Calculated properties

r2SCAN+rVV10 predicts that a free-standing (101) slab of polar orthorhombic (Pca21) ZrO$_{2}$ with 12 cation layers (c as polar axis, F⁻ bound to the positive polar surface and F on O sites of the negative one, areal density 1 per 37 Å² each) (remark: not checked against measurements) has a mean cation Bader charge in cation layer 7 (counted from the polarization's positive face) of 2.68 e, a mean cation Bader charge in cation layer 8 (counted from the polarization's positive face) of 2.68 e, a mean cation Bader charge in cation layer 9 (counted from the polarization's positive face) of 2.68 e, a mean cation Bader charge in cation layer 10 (counted from the polarization's positive face) of 2.68 e, a mean cation Bader charge in cation layer 11 (counted from the polarization's positive face) of 2.68 e and a mean cation Bader charge in cation layer 12 (counted from the polarization's positive face) of 2.64 e. r2SCAN+rVV10 gives an unsupported 7-cation-layer Hf$_{0.5}$Zr$_{0.5}$O$_{2}$ (201) slab cleaved from the antipolar Pbca phase (hkl relative to a 10.0 Å × 5.2 Å × 5.1 Å cell, alternating Hf and Zr cation planes, unpassivated) (remark: not checked against measurements) a mean cation Bader charge in cation layer 7 (counted from the face with the higher vacuum level) of 2.59 e. r2SCAN+rVV10 gives a free-standing (101) slab of polar orthorhombic (Pca21) HfO$_{2}$ with 8 cation layers (polar axis along c, 3 O replaced by NH on each surface per 36 Å² cell) (remark: not checked against measurements; it may have no barrier to the lower form; only metastable) a mean cation Bader charge in cation layer 7 (counted from the polarization's positive face) of 2.60 e and a mean cation Bader charge in cation layer 8 (counted from the polarization's positive face) of 2.50 e.